## niobium metal (space group Im-3m), Cd diffusion via vacancies, substituting for Nb, as a complex with a vacant Nb site
optB86b-vdW on r2SCAN geometries results
remark: not checked against measurements
migration barrier (in all three dimensions): 0.68 eV
top of the highest hop in which the guest moves (above the lowest guest-vacancy pair): 0.62 eV
solute-vacancy binding energy (positive if they attract): 0.24 eV

## niobium trialuminide (space group I4/mmm), Fe diffusion via vacancies, substituting for Al, as a complex with a vacant Al site
optB86b-vdW on r2SCAN geometries results
remark: not checked against measurements; activation energies built on it missed their lab check
migration barrier (within the (001) plane): 1.09 eV
upper bound on the migration barrier (in all three dimensions): 1.18 eV
top of the highest hop in which the guest moves (above the lowest guest-vacancy pair): 1.09 eV

## hafnium monocarbide (space group Fm-3m), Sb diffusion via vacancies, substituting for C, as a complex with a vacant C site
PBEsol on r2SCAN geometries results
remark: not checked against measurements; activation energies built on it missed their lab check
migration barrier (in all three dimensions): 3.84 eV
top of the highest hop in which the guest moves (above the lowest guest-vacancy pair): 3.31 eV

## molybdenum monophosphide (space group P-6m2), Sc diffusion via vacancies, substituting for Mo, as a complex with a vacant Mo site
r2SCAN meta-GGA results
remark: not checked against measurements; a structure wasn't relaxed in its final electronic state; activation energies built on it missed their lab check
migration barrier (within the (001) plane): 3.98 eV
upper bound on the migration barrier (in all three dimensions): 5.39 eV
top of the highest hop in which the guest moves (above the lowest guest-vacancy pair): 2.08 eV